- Ba8Bi2O11 [P21/c], (100) surface: RPBE (remark: relaxed again to a volume 9% larger than its try's) RPBE-calculated adsorption energy E_ads for H₂O -0.63 eV
- Pt2CuB [Cmcm], (130) surface, slab: large: RPBE RPBE-calculated adsorption energy E_ads for H₂O -0.25 eV, RPBE-calculated adsorption energy E_ads for NH₃ -0.95 eV, E_ads(H₂O) − E_ads(NH₃) (RPBE) 0.71 eV